Simulation summary

formula & symmetry & system & expt. & theory & remark & net spin moment [μB/atom] \\
\hline
Pb2ZnFeO6 & #146 & -1.5% uniaxial strain along [0001] & - & vdW-DF-cx & - & 0.41 \\
IrNi5 & P-62m & - & - & HSEsol & - & 0.82 \\
TiGaInScO6 & #146 & on the lattice of ScInGaCrO6 & - & HSE06 hybrid DFT & - & 0.10 \\
Mn3CdSe2Te2 & #160 & at 1.5 GPa & - & r2SCAN meta-GGA & not the ground state & 1.87 \\
NpAsS & P4/nmm & +1.5% biaxial strain in the (001) plane & - & r2SCAN+SOC & - & 1.19 \\
AlMn & P4/mmm & +2.4% biaxial strain in the (001) plane, other dimensions held & - & r2SCAN meta-GGA & not the ground state & 0.00 \\
Pb3NiN2O & P4/mmm & - & - & r2SCAN+SOC & - & 0.20 \\
FePt3 & P4/mmm & - & FePt3 (disordered, Fm-3m): saturation moment per atom = 1 μB (disordered by plastic deformation, 24.9 at.% Fe) & rSCAN & not the ground state & 1.07 \\
Zn4FeMn & #71 & - & - & HSE12 & - & 1.13 \\
CoTa & #221 & -1% biaxial strain in the (001) plane & - & DFT (PBEsol) & not the ground state; doubtful & 0.65 \\
CrLaCl2F4 & #139 & -1% biaxial strain in the (001) plane & - & r2SCAN+rVV10 & - & 0.38 \\
MnS & P63mc & - & - & SCAN & not the ground state & 2.50 \\
C4H8CuN2O4 & #14 & at 6 GPa & - & MVS & - & 0.05 \\
AlAg6Ti & #25 & - & - & vdW-DF-C09 & - & 0.05 \\
V2MnBaAgNaO8 & #156 & - & - & DFT (PBEsol) & - & 0.36 \\
CrPt4AuP & P4/mmm & on the lattice of CrPt4CoP & - & DFT (PBEsol) & - & 0.53 \\
CoIr2Fe & #59 & +2% biaxial strain in the (001) plane & - & r2SCAN meta-GGA & - & 1.06 \\
RhPt2Fe & #119 & - & - & v2-sregTM & - & 0.94 \\
MnAg2BaO4 & #23 & - & - & MS1 & - & 0.38 \\
FeLiNa2H6 & #164 & - & - & DFT-LDA & - & 0.10 \\
CoRuMoNb & #216 & +1.2% uniaxial strain along [111] & - & AM05 & - & 0.15 \\
TaMnSe3 & #11 & - & - & r2SCAN+rVV10 & doubtful: it relaxed to a cell whose proportions differ from the given one's by over 8% & 0.00 \\
VW2Se4Te2 & #156 & - & - & HSE06+D3(BJ) & - & 0.11 \\
Ni5Mn3 & #65 & -2% uniaxial strain along [010] & - & r2SCAN meta-GGA & - & 1.77 \\